Calculated properties

r2SCAN+rVV10 with HSE06 band edges predicts that the point defect v_In in InSiTe (space group R-3m, No. 166) has a ZPL position for electron capture by a center of charge 0 of 0.74 eV, a Franck–Condon shift for electron capture at charge 0 of 0.14 eV, an average phonon energy ⟨ħω⟩ for electron trapping at a defect of charge 0 of 19 meV, a lower limit on the Huang–Rhys factor for electron capture by a center of charge 0 of 7.1, a classical ΔEb for nonradiative electron capture at charge 0 of 0.67 eV and a photoluminescence peak energy for radiative recombination of a conduction-band electron with the defect in charge state 0 of 0.60 eV.
DFT (r2SCAN) predicts that a (01-114)-oriented surface of BaNb2O3(PO4)2 (space group R-3c, No. 167) (terminated by O over a half-occupied layer of O and O) has a filled surface-state level above Ev of 1.37 eV, an energy separation of unfilled surface states below the conduction-band bottom of 0.52 eV and a mean tensile surface stress (τ11 + τ22)/2 of 0.6 N/m.
r2SCAN+rVV10 with HSE06 band edges gives the point defect v_Cd in ordered CdTe0.75Se0.25 (space group P-43m, No. 215) (defect formation energy minimized over growth conditions) an energy of formation for net charge +3 with the electron chemical potential at the VBM of 2.12 eV, an energy of formation for net charge +2 with the electron chemical potential at the VBM of 1.68 eV, an energy of formation for net charge +1 with the electron chemical potential at the VBM of 2.30 eV, an energy of formation for net charge 0 with the electron chemical potential at the VBM of 1.98 eV, an energy of formation for net charge -1 with the electron chemical potential at the VBM of 2.19 eV and an energy of formation for net charge -2 with the electron chemical potential at the VBM of 2.88 eV.
DFT (r2SCAN) predicts that the (010) surface of Ba2MgO3 (space group C2/c) (ending in 2 Ba over 2 O) has a Δz of surface Ba (positive away from the slab center) of -0.12 Å.
r2SCAN with HSE06 band edges predicts that the point defect H_i in AgGeSbO5 (space group C2/c, No. 15) (defect formation energy minimized over growth conditions) (remark: further charges may be stable) has an energy of formation for net charge +1 with the electron chemical potential at the VBM of -0.61 eV.
r2SCAN+rVV10 with HSE06 band edges predicts that the point defect Br_Se in 3R-WSe2 (space group R3m, No. 160) (Wyckoff position 3a (0, 0, 0.42)) has a (+/0) CTL above the VBM of 1.36 eV and a donor ionization energy (+/0) of 0.18 eV.
DFT (r2SCAN) predicts that a (110)-oriented surface of Ta4MoC4 (space group I4/m, No. 87) (terminated by TaC over TaC and TaC and, on the other side, terminated by Mo over TaC) has an averaged surface energy E_surf of 2.96 J/m^2 and a half the trace of the mean surface stress tensor (tensile positive) of 1.4 N/m.
DFT (r2SCAN) predicts that a (0001)-oriented surface of Ho3Mn3Ga2Si (space group P-62m, No. 189) (terminated by Ho3Si over Mn3Ga2) has an electron work function of 3.49 eV.
r2SCAN+rVV10 gives the (111) surface of orthorhombic GeS2 (space group Fdd2) (ending in S over Ge and S and, on the other side, ending in S over S and 2 S) an averaged surface energy E_surf of 0.27 J/m^2, a filled surface-state level above Ev of 0.33 eV and a half the trace of the mean surface stress tensor (tensile positive) of 0.2 N/m.
r2SCAN+rVV10 gives a (010)-oriented surface of Cs2ZnBr4 (space group Pnma, No. 62) (terminated by Br over Cs2ZnBr2) a filled surface-state level above Ev of 0.18 eV and a mean tensile surface stress (τ11 + τ22)/2 of -0.1 N/m.
hybrid DFT (HSE06) predicts that interstitial O in rock-salt SrO (space group Fm-3m) has a (0/2−) CTL above the VBM of 3.18 eV and a (0/2−) CTL below the CBM of 1.61 eV.
DFT (r2SCAN) predicts that LaSnO (space group P4/nmm) has a calculated Eg^SOC of 0.00 eV.
r2SCAN with HSE06 band edges gives the point defect C_O in KNa2O(OH) (space group I4mm, No. 107) (Wyckoff position 2a (0, 0, 0.36)) a luminescence band width at 300 K for capture of a hole by the defect with charge -1 of 0.62 eV.
r2SCAN with HSE06 band edges predicts that the point defect v_N in ordered Sc0.25Al0.75N (space group Cm, No. 8) (lattice site 2a (0.3 0 0.29), growth environment most favourable for its incorporation) (remark: further charges may be stable) has an energy of formation for net charge +3 with the electron chemical potential at the VBM of -4.47 eV, an energy of formation for net charge +2 with the electron chemical potential at the VBM of -2.99 eV, an energy of formation for net charge +1 with the electron chemical potential at the VBM of -1.06 eV, an energy of formation for net charge 0 with the electron chemical potential at the VBM of 2.87 eV, an energy of formation for net charge -1 with the electron chemical potential at the VBM of 7.25 eV and an energy of formation for net charge -2 with the electron chemical potential at the VBM of 12.22 eV.
DFT (r2SCAN) gives interstitial F next to interstitial F in 4H-SiC (space group P63mc) a metastable (+/0) CTL above the VBM of -0.18 eV, a metastable acceptor ionization energy (0/−) of 1.48 eV and a metastable (−/2−) CTL above the VBM of 1.69 eV.
DFT (r2SCAN) gives the (10-10) surface of Co3GaGe2 (space group P6/mmm) (ending in half a plane of CoGa over Ge) a Δz of surface Co (positive away from the slab center) of -0.10 Å and a Δz of surface Ga (positive away from the slab center) of -0.01 Å.